Crystal; Symmetry; Functional; Result
La3Al11; Immm; r²SCAN; "interband ε2 (0.5 eV) 99; interband ε2 (0.75 eV) 71; interband ε2 (1 eV) 57; interband ε2 (1.25 eV) 44; interband ε2 (1.5 eV) 35; interband ε2 (2 eV) 27"
Ba2InMoO6; I4/mmm; r²SCAN+U; "electrons per atom (filled shells, Mo 4d) 3.5; band centre from the valence band top (filled shells, Mo 4d) -4.89 eV; electrons per atom (filled shells, O 2p) 5.0; band centre from the valence band top (filled shells, O 2p) -3.45 eV"
La2YInC; P4/mmm; r²SCAN; "shear modulus 45.6 GPa; Young's modulus 111 GPa; Poisson ratio 0.21; density 5.98 g/cm³; hydrostatic bulk modulus 64.3 GPa; universal anisotropy index 0.12"
C5H12GaN; P21/c; r²SCAN with spin–orbit coupling; r2SCAN gap with the coupling 5.17 eV